Calculated properties

Q: What does HSE06 with spin-orbit coupling where it matters, over all directions give for spinel magnesium gallium oxide?
A: The electron effective mass is 0.31 m_e.

Task: estimate the r2SCAN meta-GGA result for NbSnO₄ (Cm, No. 8).
Answer: volume 13.2 Å³/atom

Task: estimate the the study of adsorption in HSE06 (starting from r2SCAN's structures) result for the (011) surface of Ni3B (Pnma).
Answer: adsorption energy of H by HSE06 -0.76 eV, adsorption energy of S by HSE06 -1.71 eV and adsorption energy of H less that of S by HSE06 0.96 eV

Task: estimate the r2SCAN meta-GGA result for the (111) surface of Na2Sr6Ni (Fm-3m) (no spin).
Answer: surface energy 0.29 J/m2

Task: estimate the the study of a defect (r2SCAN, against HSE06's band edges) result for nickel at an interstitial site in alpha-copper indium selenide.
Answer: defect's formation energy in mid-gap, under the growth that favours it 1.26 eV and interstitial's formation energy in mid-gap, from its element 1.26 eV

Task: estimate the Boltzmann equation in r2SCAN+rVV10 result for ZrGeTe₄ (Cmc2₁, No. 36) (temperature: 300).
Answer: mean lattice thermal conductivity at 300 K by the Boltzmann equation in r2SCAN 3.72 W/(m K), lattice thermal conductivity in its worst direction at 300 K by the Boltzmann equation in r2SCAN 1.03 W/(m K), ratio of the best direction's lattice thermal conductivity to the worst's at 300 K by the Boltzmann equation in r2SCAN 7.24, mean width of the phonons, as a share of their frequency, at 300 K by the Boltzmann equation in r2SCAN 1.30 % and share of the lattice thermal conductivity that is tunnelling between modes at 300 K by the Boltzmann equation in r2SCAN 1.00 %

Task: estimate the r2SCAN+rVV10 result for ZrLi₂TeO₆ (R3, No. 146).
Answer: bulk modulus 137 GPa

Task: estimate the the study of a defect (r2SCAN+rVV10, against HSE06's band edges) result for interstitial Ag in TiGeTe6 (C2/m).
Answer: defect's formation energy in mid-gap, under the growth that favours it 0.36 eV and interstitial's formation energy in mid-gap, from its element 0.25 eV